Simulation summary

Q: What does DFT-r2SCAN give for Rh [Fm-3m] (in shear on (111) along [1-10], other stresses relaxed) (remark: not checked against measurements)?
A: The engineering shear strain at peak shear stress is 14 %.

Q: What does DFT-PBEsol give for GaN [P63mc] (wurtzite phase, under pure shear stress on the (11-22) plane in the [11-2-3] direction) (remark: not checked against measurements)?
A: The engineering shear strain at peak shear stress is 23.2 %.

Task: estimate the DFT-PBEsol result for ZnO [P63mc] (wurtzite phase, under pure shear stress on the (10-11) plane in the [-12-10] direction) (remark: not checked against measurements).
Answer: engineering shear strain at peak shear stress 26.9 %

Task: estimate the RPBE result for BaTiO3 [P4mm] (tetragonal perovskite structure, in shear on (010) along [100], other stresses relaxed) (remark: not checked against measurements; in r2SCAN the structure is unstable, or nearly so, even before it's strained; earlier instabilities weren't tested).
Answer: engineering shear strain at peak shear stress 24.5 %

Q: What does DFT-PBEsol give for SiO2 [P3121] (α-quartz structure, in shear on (01-11) along [-12-1-3], other stresses relaxed) (remark: not checked against measurements; another distortion may set in much earlier; the indices depend on the axes' setting, which may be turned 180° about c from the usual one)?
A: The engineering shear strain at peak shear stress is 43.6 %.

Task: estimate the DFT-r2SCAN result for Cu [Fm-3m] (in shear on (110) along [001], other stresses relaxed) (remark: not checked against measurements; in r2SCAN an instability sets in before the peak).
Answer: engineering shear strain at peak shear stress 26.4 %

Q: What does DFT-r2SCAN give for SiC [F-43m] (under (111)[-1-12] shear, all other stress components relaxed) (remark: not checked against measurements)?
A: The engineering shear strain at peak shear stress is 30.4 %.

Q: What does RPBE give for WSi2 [I4/mmm] (C11b phase, pure shear stress on the (013) plane in the [100] direction) (remark: not checked against measurements)?
A: The engineering shear strain at peak shear stress is 18.8 %.

Task: estimate the RPBE result for TaLiO3 [R3c] (LiNbO3-type phase, under pure shear stress on (01-12) along [01-1-1]) (remark: not checked against measurements; the crystal gives way abruptly).
Answer: engineering shear strain at peak shear stress 9.6 %

Task: estimate the RPBE result for Ir [Fm-3m] (under (001)[100] shear, all other stress components relaxed) (remark: not checked against measurements; in r2SCAN an instability sets in before the peak).
Answer: engineering shear strain at peak shear stress 14 %